Calculated properties

Within RPBE on rescaled rev-vdW-DF2 geometries, Hf in place of one Mo atom in the top plane of the Mo(100) surface (remark: the same calculation in rev-vdW-DF2 missed its lab check on pure metals) is found to have a ΔE_sub (Hf from Hf(s), Mo to Mo(s)) of -1.05 eV and a ΔE_seg (this site minus the equivalent site at 4.6 Å depth) of -1.05 eV.